rSCAN gives Pd2Pt (P-3m1) (remark: doubtful) a density of states within about 0.4 eV of the Fermi level of 1.479 states/eV per atom.

r²SCAN predicts that Ge substituting for Bi in KBi2 (Fd-3m) (1 in 16) (remark: doubtful: the k-mesh, or the interpolation on it, may be too coarse) has a density of states within about 0.4 eV of the Fermi level of 0.269 states/eV per atom.